Computed values

formula & space group & system & method & remark & result \\
\hline
hydroxylated m-HfO$_{2}$($\bar{1}$11) with 2.3 terminal and 2.3 bridging OH per nm² & - & reaction O-H* + Si2H6 → O-SiH3* + SiH4 (first ligand exchange), in-plane supercell area of 1.31 nm² & transition-state theory on HSE06-D3(BJ)//r2SCAN+rVV10 & r2SCAN+rVV10 missed its lab check on barriers & log10 of the rate of crossing the barrier in s⁻¹ (from the gas at 1 Torr, per free site, 100 °C) 1.5; log10 of the rate of crossing the barrier in s⁻¹ (from the gas at 1 Torr, per free site, 200 °C) 1.4; log10 of the rate of crossing the barrier in s⁻¹ (from the gas at 1 Torr, per free site, 300 °C) 1.3; log10 of the rate of crossing the barrier in s⁻¹ (from the gas at 1 Torr, per free site, 400 °C) 1.2; log10 of the rate constant of crossing the barrier in s⁻¹ (from the adsorbed state, 100 °C) 2.0; log10 of the rate constant of crossing the barrier in s⁻¹ (from the adsorbed state, 200 °C) 4.1 \\
thermal ALD of NiSi$_{2}$ from bis(ethylcyclopentadienyl)nickel with subsequent Si$_{2}$H$_{6}$ doses, on the (111) face of NiSi$_{2}$ terminated by Si & - & doses: 10 Pa for 2 s then 100 Pa for 10 s, with 5 s purges & a mean-field microkinetic model on rev-vdW-DF2 (worse than guessing on published processes) & this model missed its lab check; growth from the precursor alone may be false; the model has no sink for the precursor's carbon, so any that stays limits growth; no sign that the precursor is stable; saturation is unsure, as dense layers rebuild the surface & highest temperature of the ALD window (scanned from 50 to 400 °C) 200 °C \\
clean Ru(0001) & - & ordered monolayer of the thiol C6H6S (R-SH → RS* + ½ H2, R = phenyl), molecular coverage 3.97 nm⁻², 2 per periodic cell & optB88-vdW on rev-vdW-DF2 geometries & this kind of calculation missed its lab check; such changes were mostly too negative; noisy by about 0.05 eV; a ring has leant over, and binds through its carbons & change in work function on coating -1.83 eV \\
aqueous conversion of [Ru(SO4)2(OH)(H2O)3]²⁻ (octahedral, doublet, ligand bound by 2 sulfuryl O) to [Ru(SO4)2(OH)(H2O)2]²⁻ (octahedral, doublet, ligand bound by 3 sulfuryl O) & - & balanced by liquid water; ligand, in any protonation state: sulfate & PBE0-D3(BJ)/SMD//B3LYP-D4 with no outer waters & not checked against measurements & standard Gibbs energy change at 25 °C 10.6 kJ/mol \\
amorphous InGaO_x (In/Ga = 2/1) & - & O atom (bonded to 3 In and 1 Ga at 1.85 to 2.33 Å), quenched, defect-free, sample ID 6 & LAK on r2SCAN geometries & such values missed their lab check; a learned potential made the glass; the sign means little, as η is near 1 & quadrupole coupling C_Q of ¹⁷O -3.14 MHz \\
aqueous-phase Si–C bond cleavage by H2O in Si(OH)$_{3}$-CH$_{2}$Si(OH)$_{3}$ (SiC or SiCO cluster model) & - & model with 3 extra explicit waters, reacting associatively in pure water & ωB97M-V/SMD//B3LYP-D4 & this method missed its lab check; the change with temperature is unreliable & Gibbs energy barrier at 80 °C (largest rise from the reactants or any minimum reached first) 182.8 kJ/mol; log10 of the Eyring rate per bond in s⁻¹ (80 °C, in pure water) -14.2; Gibbs energy barrier at 160 °C (largest rise from the reactants or any minimum reached first) 198.9 kJ/mol; log10 of the Eyring rate per bond in s⁻¹ (160 °C, in pure water) -11.0 \\
bare MgO(100) & - & surface O atom (bonded to 4 Mg, and to Al of the adsorbate; 0.3 Å above the adsorbate-free surface's top heavy atom) beside the adsorbed product of the step AlMe3 → AlMe2* + Me*, coverage 0.71 per nm² & r2SCAN on r2SCAN+rVV10 geometries & the product may have lower forms & Bader charge of O (ground state) -1.70 e; Bader charge of O (with the core hole, counting its charge) -0.98 e \\
GeH$_{3}$CH$_{3}$ + Al(CH$_{3}$)$_{3}$ → GeH$_{2}$(CH$_{3}$)$_{2}$ + AlH(CH$_{3}$)$_{2}$ (gas-phase ligand exchange) & - & - & CCSD(T)//ωB97X-D3(BJ) & not checked against measurements; its basis overbinds saddles with such heavy atoms, so the barrier is probably too low & activation enthalpy at 298 K (from separated reactants, singlet path) 104.8 kJ/mol \\
oxidation of the Ge-Ge bond in the Ge(GeH$_{3}$)$_{2}$(OH)-GeH$_{3}$ cluster (a model for germanium) by H$_{2}$O$_{2}$ in the presence of NH$_{3}$ in aqueous medium & - & 3 more explicit waters, c(etchant) = 1 mol/L, etchant preassembled, oxidation in multiple steps & PBE0-D3(BJ)/SMD//B3LYP-D4 & this method missed its lab check; in ωB97M-V/SMD it lies below a neighboring minimum, so is no barrier from that side & Gibbs energy of the first transition state relative to the separated reactants (Ge-O forms and H transfer, 25 °C) 36.3 kJ/mol \\
the aqueous cleavage of the Si-Ge bond of Si(GeH3)(OH)F-GeH3 (a cluster model of SiGe) by HF & - & 3 further explicit waters, etchant at 1 mol/L, associative path & ωB97M-V/SMD//B3LYP-D4 & this method missed its lab check & Gibbs energy of the reactant complex relative to the separated reactants (25 °C) 18.9 kJ/mol; Gibbs energy of the first transition state relative to the separated reactants (Si-F forms and 2 H transfers, 25 °C) 38.8 kJ/mol; Gibbs energy of the first intermediate relative to the separated reactants (adduct, 25 °C) 25.4 kJ/mol; Gibbs energy of the second transition state relative to the separated reactants (Si-Ge breaks, 25 °C) 57.1 kJ/mol; Gibbs energy of the second intermediate relative to the separated reactants (with the bond broken and a new group on the center, 25 °C) 42.0 kJ/mol; Gibbs energy of the product complex relative to the separated reactants (25 °C) -95.0 kJ/mol \\
aqueous Si–N hydrolysis (cluster: SiF$_{3}$-NHBH$_{2}$, model for: SiBN, reagent: H2O, assisting species: H$_{3}$PO$_{4}$) & - & 3 additional explicit water molecules, 1 M etchant, associative mechanism & PBE0-D3(BJ)/SMD//B3LYP-D4 & this method missed its lab check & Gibbs energy of the reactant complex relative to the separated reactants (25 °C) 24.8 kJ/mol; Gibbs energy of the first intermediate relative to the separated reactants (adduct, 25 °C) 18.2 kJ/mol; Gibbs energy of the second transition state relative to the separated reactants (H transfer, 25 °C) 18.5 kJ/mol; Gibbs energy of the second intermediate relative to the separated reactants (adduct, 25 °C) 13.0 kJ/mol; Gibbs energy of the third transition state relative to the separated reactants (H transfer, 25 °C) 59.0 kJ/mol; Gibbs energy of the third intermediate relative to the separated reactants (adduct, 25 °C) 27.0 kJ/mol \\
clean W(110) & - & surface W atom (bonded to 10 W, and to N of the adsorbate; 0.2 Å above the adsorbate-free surface's top heavy atom; one of 3 alike) beside intact adsorbed Zr(NMe2)4, areal coverage of 0.88 per square nanometer & RPBE ΔSCF on r2SCAN+rVV10 geometries & its lab check passed, but had no case like this; at best metastable, as a reacted form is lower & core-level W 4f7/2 binding energy (from the Fermi level, calibrated to one measured line) 31.27 eV; core-level W 4f7/2 binding-energy shift (relative to the substrate's own line) -0.12 eV \\
disilicon dinitride oxide & #36 & Co substituting for Si, charge -1, spin 2, about C1 symmetry, nucleus: Co with 1 O at 1.79 Å and 3 N at 1.88 Å, part of the defect and with the most spin & HSE06 hybrid DFT & not checked against measurements & quadrupole coupling eQVzz/h of ⁵⁹Co 178 MHz; field-gradient asymmetry η 0.79 \\
gas-phase dissociative ionization e⁻ + Ru(NH2)(hfac)(CO)2 → Ru(NH2)(hfac)(CO)⁺ + CO + 2 e⁻ & - & hfac: hexafluoroacetylacetonato & r2SCAN-D4//ωB97X-D3(BJ) & not checked against measurements & thermochemical threshold energy at 0 K 9.80 eV \\
O-vacancy defect in a-In-Ga-Zn-O of metal composition In:Ga:Zn = 4:2:3 (atomic) & - & S1 (168-atom structural model) & HISS + transition-state theory with r2SCAN prefactors & a learned potential made the glass; not checked against measurements & log10 of the defect's diffusivity in cm²/s (charge +2, at 100 °C) -24.7; log10 of the defect's diffusivity in cm²/s (charge +2, at 200 °C) -19.5; log10 of the defect's diffusivity in cm²/s (charge +2, at 300 °C) -16.1; log10 of the defect's diffusivity in cm²/s (charge +2, at 400 °C) -13.7 \\
amorphous ZrF$_{4}$ & - & ligand transfer F* + Hhfac → hfac* + HF, which hands hfac to a top Zr atom (originally bonded to 6 F), surface area of 1.39 nm² per cell & ωB97M-V//r2SCAN+rVV10 & not checked against measurements; one site of one small amorphous model & adsorption energy before reaction (negative if bound) -1.26 eV; reaction energy (from the separated reactants to the adsorbed products, before desorption) -0.73 eV; reaction energy (from the separated reactants to the separated products, in the surface's lowest form found) -0.31 eV \\